Simulation summary

When CsCl-type ThTe(110) with a cubic YMg(110) overlayer is calculated with r2SCAN+rVV10, the work of separation is 1.88 J/m2, the minimum atom–atom distance between film and substrate is 3.26 Å and the Φ(YMg) − Φ(ThTe) is 1.05 eV.
When cubic V₃Si(100) with a NaCl-type ThGe(100) overlayer is calculated with r2SCAN+rVV10, the work of separation is 2.74 J/m2, the minimum atom–atom distance between film and substrate is 2.52 Å and the Φ(ThGe) − Φ(V₃Si) is -0.399 eV.